First-principles data

A nearest-neighbor F_O–Cu_Zn pair in B4 ZnO (charge +1, Cs symmetry) was studied in RPBE at r2SCAN's lattice, where its average F–Zn bond length over 3 bonds to the defect F equals 2.100 angstrom.